At the DFT (r2SCAN) level, the V(O)-Na(Zn) complex in zincite (ZnO) (defect charge of +1) shows a Bader charge of O (one atom 2.6 Å from the defect's centre) of -1.29 e, a Bader charge of O (mean over 2 atoms 2.7 Å from the defect's centre) of -1.29 e, a Bader charge of Zn (mean over 2 atoms 2.9 Å from the defect's centre) of 1.19 e, a Bader charge of Zn (one atom 3.0 Å from the defect's centre) of 1.21 e, a Bader charge of O (one atom 3.1 Å from the defect's centre) of -1.27 e and a Bader charge of Zn (one atom 3.1 Å from the defect's centre) of 1.27 e.

According to DFT (r2SCAN), an O atom (bonded to 4 In; 3.20 Å from the defect) at interstitial H (charge -1; as H on metal; nearest metals In at 1.8 Å, In at 1.9 Å, Ga at 2.8 Å, Ga at 3.2 Å and In at 3.5 Å) in a-In-Ga-O (cation ratio In:Ga = 3:1) (remark: not checked against measurements; a learned potential made the glass; usually not the lowest form at this charge; without the cell's charged background, about 0.2 eV higher per unit of positive charge; with the core hole its sign may differ) has an initial-state O 1s binding-energy shift (relative to its element's mean in the defect-free film) of -0.14 eV and an initial-state O 1s binding-energy shift (relative to the same atom without the defect) of 0.02 eV.

According to rev-vdW-DF2//r2SCAN+rVV10, RuO4 adsorbed on a full inhibitor layer of HCOOH (bound by HCOOH + NH2* → CHO2* + NH3; 4.3 per nm²), less one molecule per cell, on a-Si3N4 with 4.3 NH2/nm² and 4.3 NH/nm² (1.16 nm² supercell) (remark: not checked against measurements; one patch of a glass that a learned potential made; the slab has a lower form) has a molecular adsorption energy (negative if bound) of -0.52 eV.

According to ωB97M-V//ωB97X-D3(BJ), gaseous GaH2Br (name: bromodihydridogallium) has a vertical ionization energy of 10.40 eV.

At the ωB97M-V//ωB97X-D3(BJ) level, the gas-phase dissociation GaMe2(NMe2) → GaMe2 + NMe2 (remark: not checked against measurements) shows a bond dissociation energy at 0 K of 3.40 eV.

According to DFT (r2SCAN), a single interstitial Mo atom in a-SiO2 (charge state +1, ground-state site in each structural model, averaged over models) (remark: a learned potential made the glass) has a Bader charge of Mo of 1.14 e and a net spin moment of 4 μB.

According to r2SCAN-D4//ωB97X-D3(BJ), the gas-phase dissociative ionization e⁻ + Zn(NMe2) → Zn⁺ + NMe2 + 2 e⁻ (remark: not checked against measurements) has a thermochemical threshold energy at 0 K of 9.86 eV.

At the hybrid DFT (HSE06) level, Gd–Ti co-doped polar o-phase ZrO2 (Pca2_1) with Gd on 6.25% and Ti on 3.12% of cation sites, compensated by vacancies on 1.56% of O sites (fully relaxed, single Zr29Gd2TiO63 SQS) (remark: not checked against measurements; 4f levels left out) shows a calculated band gap (counting any defect levels) of 4.5 eV.